Computed values

Within r²SCAN+rVV10, β-Si$_3$N$_4$(10-10) (4.5 NH$_2$ nm⁻², 4.5 NH nm⁻²) covered with 3.0 nm⁻² of adsorbed HF (1.32 nm² surface cell) is found to have a mean Bader charge (added F bonded to 1 Si) of -0.89 e and a mean F-Si bond length (added F bonded to 1 Si) of 1.613 Å.